| compound | symmetry | system | method | change in the relaxation volume on pairing [Å³] | largest displacement of a host atom [Å] | Bader charge of Co [e] | shortest Co-Cu distance [Å] | displacement of Co off the lattice site [Å] |
|---|---|---|---|---|---|---|---|---|
| copper | Fm-3m | Co–Co solute pair (both atoms on Cu lattice sites), supercell of 108 sites, pair 4.38 Å apart on sites 4.37 Å apart with 2 host neighbours in common, moments aligned parallel | r2SCAN | -0.1 | 0.01 | 0.20 | 2.53 | 0.00 |